La3CdAlS7 (P63, No. 173) was studied in r2SCANh, where its theoretical band gap equals 3.39 eV. Within r2SCANh, V2O3F (Amm2, No. 38) is found to have a theoretical band gap of 0.28 eV. Within r2SCAN+rVV10, KFeI4 (I222, No. 23) is found to have a theoretical band gap of 1.26 eV. Within HSEsol, Rb2AuAs (Cmcm, No. 63) is found to have a theoretical band gap of 1.47 eV. LaScOSe2 (Pnma) was studied in r2SCAN+rVV10, where its theoretical band gap equals 1.30 eV. CNCl3 (Pnma, No. 62) was studied in r2SCAN+rVV10, where its theoretical band gap equals 4.20 eV. Within DFT-HSE06, ordered ZrI0.5Br1.5 (P21/m, No. 11) is found to have a theoretical band gap of 0.81 eV. Na2AuAs (Cmcm, No. 63) was studied in DFT-HSE06, where its theoretical band gap equals 0.79 eV. YNbPd2Sn2 (I-42d, No. 122) was studied in DFT-HSE06, where its theoretical band gap equals 0.93 eV. V2MoO8 (P1, No. 1) was studied in DFT-HSE06, where its theoretical band gap equals 4.17 eV. KSi2O3F3 (F-43m, No. 216) was studied in DFT-r2SCAN, where its theoretical band gap equals 6.09 eV. Within DFT-r2SCAN, Zr2TaB6 (P6/mmm, No. 191) is found to have a theoretical band gap of 0.00 eV.